Calculations on gaseous Ru(allyl)2(CO)2⁺ (doublet, cation of: bis(allyl)dicarbonylruthenium) with ωB97X-D3(BJ) yield a lowest Hirshfeld spin population on one allyl ligand of 0.12, a highest Hirshfeld spin population on one allyl ligand of 0.22, a lowest Hirshfeld ligand spin population ρs(CO) of 0.01 and a max. Hirshfeld spin population per carbonyl ligand of 0.04.